formula; system; functional; remark; result
otherwise H-terminated Si(110); reaction Si3H8(g) → SiH(SiH3)2* + H* (dissociative adsorption) at two bonded surface atoms (bare Si and bare Si), 1.25 nm² cell; HSE06-D3(BJ)//r2SCAN+rVV10; r2SCAN+rVV10 missed its lab check on barriers; "energy barrier measured from the adsorbed state 0.36 eV; relative energy of the transition state (zero = separated reactants) -0.48 eV; activation energy for the back reaction 2.29 eV; energetic span of the reaction path (largest rise from any state to a later one) 0.36 eV"
α-cristobalite SiO₂(101) with a single-silanol density of 4.9 × 10^14 cm⁻²; "etch step (*CH2)2(*O)SiF + H(g) → (*CH2)(*O)SiF• + *CH3 (H• breaking the Si-C back bond, from the C side; CH2 in place of two of the site's O neighbours), 1.63 nm² cell"; ωB97M-V//r2SCAN+rVV10; "r2SCAN+rVV10 missed its lab check on barriers; semilocal DFT tends to lower or remove radicals' barriers"; "energy barrier from the adsorbed state 1.40 eV; apparent activation barrier relative to the separated reactants 1.44 eV; effective barrier, defined as the largest rise from any state to a later state 1.44 eV"